Calculated properties

According to r2SCAN meta-GGA, substitutional Si on the Ga site at the Ga core of the undissociated 60° dislocation in GaP (F-43m, No. 216) (Burgers vector 1/2⟨110⟩, line along ⟨110⟩, glide plane (111), core structure: glide set, with a 5/7 ring and a single period, one defect per 15.4 Å of line) (remark: not checked against measurements; includes the potential of a charged line, which depends on the cell) has a charge transition level ε(+1/-1) at the dislocation core, relative to the bulk VBM of 0.69 eV.